DFT results

According to transition-state theory on rev-vdW-DF2//r2SCAN+rVV10 (no better than guessing on published processes), the initial uptake of MoCl5 after the inhibitor acetylacetone (enol) (100 Pa; a layer with a one-molecule gap in each cell wherever it stays) on clean Co(0001) compared with amorphous SiO2 with an OH density of 4.1 nm⁻² (10 Pa precursor partial pressure) (remark: this method missed its lab check on sticking probabilities; first steps on ideal surfaces, not a film's selectivity; one patch of a glass that a learned potential made; the slab has a lower form; this approach missed its lab check on selectivity; uptake on Co(0001) may be too high; uptake on SiO2 may be too low) has a log10[uptake rate on Co(0001) / uptake rate on SiO2] at 250 °C of 2.0, a log10[uptake rate on Co(0001) / uptake rate on SiO2] at 400 °C of 2.5 and a log10[uptake rate on Co(0001) / uptake rate on SiO2] at 550 °C of 2.8.